Simulation summary

1. Ag2SnTe2S (space group Cmc21): r2SCAN+rVV10 mass density 5.80 g/cm³, E_compound − E_competing phases 70 meV atom⁻¹, cohesive energy (E_coh) 3.12 eV/atom
2. perovskite CaMnO₃ (space group Pnma, No. 62): r2SCAN+U mass density 4.61 g/cm³, E_compound − E_competing phases 12 meV atom⁻¹
3. nickel molybdenum telluride (NiMo₃Te₃) (space group C2/m, No. 12): vdW-DF-cx mass density 8.12 g/cm³, E_compound − E_competing phases 121 meV atom⁻¹, DOS(E_F) 0.34 per eV per atom
4. intermetallic BaLa₅Ga₃ (space group P-1, No. 2): DFT-r2SCAN mass density 5.66 g/cm³, E_compound − E_competing phases 26 meV atom⁻¹, cohesive energy (E_coh) 3.83 eV/atom, DOS(E_F) 0.76 per eV per atom